{"formula": "Ga5P4Sb", "sg": "Imm2", "case": "+1% biaxial strain in the (100) plane", "xc": "mBEEF", "mean atomic volume [A^3/atom]": 22.2}